Simulation summary

When the band of the antisymmetric C-H stretch of CH3 bonded to C (6 modes per cell) at the reacting site after the step O-H* + Hf(NEtMe)4 → O-Hf(NEtMe)3* + HNEtMe on α-cristobalite SiO2(101) with 4.9 single silanols per nm² (1.6 nm² cell) is calculated with r²SCAN+rVV10 (remark: the product may have lower forms), the average length of the bonds undergoing the stretching vibration is 1.094 Å and the Cartesian harmonic force constant k coupling the two atoms along their bond is 29.7 eV/Å².